When InSb2Te (P4/mmm) is calculated with Meep, on r2SCAN+rVV10, the polarization contrast ratio of the wire grid at a wavelength of 248 nm is 13.9 dB and the WGP transmittance T at λ = 248 nm is 40 %.
We ran Meep, on r2SCAN on Ag3Ge (I4/mmm) (gap: HSE06, wavelength: 248, period: 100, width: 30, height: 150) and found that its polarization contrast ratio of the wire grid at a wavelength of 248 nm is 16.1 dB and its WGP transmittance T at λ = 248 nm is 40 %.
When Sr2Bi2O2Te3 (C2/m) is calculated with Meep, on r2SCAN with the gap of HSE06, the polarization contrast ratio of the wire grid at a wavelength of 248 nm is 16.3 dB and the WGP transmittance T at λ = 248 nm is 40 %.
When NiAsO3 (P1) is calculated with Meep, on r2SCAN+U with the gap of HSE06, the polarization contrast ratio of the wire grid at a wavelength of 248 nm is 5.8 dB and the WGP transmittance T at λ = 248 nm is 79 %.
When calcite-type vanadium(III) borate (R-3c) is calculated with Meep, on r2SCAN+U with the gap of HSE06, the polarization contrast ratio of the wire grid at a wavelength of 248 nm is 1.2 dB and the WGP transmittance T at λ = 248 nm is 96 %.
We ran Meep, on r2SCAN+U with the gap of HSE06 on Zn3Ni4Sb2O12 (C2/c) and found that its polarization contrast ratio of the wire grid at a wavelength of 248 nm is 5.7 dB and its WGP transmittance T at λ = 248 nm is 80 %.
We ran Meep, on r2SCAN+U with the gap of HSE06 on MgV2O5 (Cmcm) and found that its polarization contrast ratio of the wire grid at a wavelength of 248 nm is 2.0 dB and its WGP transmittance T at λ = 248 nm is 92 %.